Simulation summary

formula  space group  case  expt.  functional  remark  result
Mg₄S₂SeTe  Amm2, #38  -  -  r2SCAN0  -  theoretical VBM–CBM gap 3.5 eV
Ge4C  R3m  +3% biaxial strain in the (0001) plane  -  PBEsol  -  theoretical VBM–CBM gap 0.0 eV
SnTi₂S₂Se₄  C2, #5  -  -  optB88-vdW  -  mean atomic volume 24 Å3/atom
HfPtZn₂  Fm3̄m, #225  -  -  PBEsol  -  formation enthalpy -0.5 eV per atom
AgZnPO4  I-4  +1.6% biaxial strain in the (001) plane, other dimensions held  -  PBEsol+U  -  low-frequency dielectric constant 7
In₆AlP₅As₂  R3m, #160  -  -  r²SCAN  -  electron band mass 0.07 mₑ
TiIrP  F4̄3m, #216  -  -  WC  -  directional harmonic mean hole mass ⟨1/mh*⟩⁻¹ 0.494 mₑ; VRH shear modulus G 68.62 GPa; E_Hill 184.7 GPa; second-order elastic constant C11 261.0 GPa; second-order elastic constant C12 168.6 GPa
Zr₅C  R3̄m, #166  -  -  r²SCAN  -  N(E) within ~0.2 eV of EF 1.023 states/eV per atom; VRH shear modulus G 42.36 GPa; E_Hill 111.7 GPa; second-order elastic constant C11 205.9 GPa; second-order elastic constant C12 69.01 GPa; second-order elastic constant C13 48.77 GPa
AlB₃N₃As  Pm, #6  -  -  PBEsol  without LO-TO splitting  highest phonon wavenumber at q = 0 (without LO–TO splitting) 1110 cm-1
Ca₆InGaO₂  Fm3̄m, #225  -  -  vdW-DF-C09  without LO-TO splitting  highest phonon wavenumber at q = 0 (without LO–TO splitting) 341 cm-1
MgAuCu₂  I4/mmm, #139  -  -  r²SCAN  -  mean atomic volume 14 Å3/atom
SrCoF₆  R3̄m, #166  under uniaxial strain of +2.25% in the [11̄00] direction  -  HSE06  doubtful: a missing or small moment may come from starting with too little spin, or none  theoretical VBM–CBM gap 3.1 eV
PbBrI  R3̄m, #166  biaxially strained by -1% in the (0001) plane  -  HSE06+D3  -  cell parameter a 4.494 Å; cell parameter along the c axis 41.39 Å; calculated density 5.697 g/cm^3; nearest-neighbor distance averaged over all atoms 3.139 Å; shortest bond length from I to its first coordination sphere 3.223 Å; d_max from I to its first coordination shell 3.223 Å
BaSeBr  Immm, #71  -  -  PBEsol  without LO-TO splitting  highest phonon wavenumber at q = 0 (without LO–TO splitting) 272 cm-1
B1 ZnO  -  -  ZnO (wurtzite, P63mc): band gap 3.37 eV  GW (G0W0@PBE)  -  theoretical direct band gap 3.417 eV
Cs₂KMoBr₃F₃  Fmm2, #42  -  -  r²SCAN  -  mean atomic volume 29 Å3/atom
SrO  P6₃/mmc, #194  P63/mmc before relaxation  SrO (Fm-3m): density 5.02 g/cm³  r²SCAN  -  calculated density 4.210 g/cm^3; nearest-neighbor distance averaged over all atoms 2.471 Å; cell parameter a 4.280 Å; cell parameter along the c axis 5.153 Å; d_min(Sr–any atom) 2.471 Å
ordered Cd₀.₂Hg₀.₈Se  I4̄, #82  -  -  N12  -  incompressibility 46 GPa
KAgAsCl₆  C2, #5  -  -  LDA  -  mean atomic volume 26 Å3/atom
CuMgZnAlS₄  I4̄, #82  -  -  LDA  -  electron band mass 0.21 mₑ
ScCu₄In  F4̄3m, #216  under uniaxial strain of +2.4% in the [001] direction  -  BLYP  -  theoretical VBM–CBM gap 0.0 eV
Al₆WO₁₂  R3̄, #148  -  -  SevenNet-0 (machine-learned potential)  -  VRH shear modulus G 101.4 GPa; E_Hill 261.4 GPa; second-order elastic constant C11 341.9 GPa; second-order elastic constant C12 128.8 GPa; second-order elastic constant C13 152.6 GPa; second-order elastic constant C33 312.3 GPa
BaSrMo2O8  Pm  +1.6% biaxial strain in the (100) plane, other dimensions held  -  PBEsol  -  strain energy per atom 2.679 meV atom⁻¹; avg. in-plane stress (+ = tension) 1.612 GPa
SnGeSi₄  P3m1, #156  pressure: 4 GPa  -  LAK  -  mean atomic volume 22 Å3/atom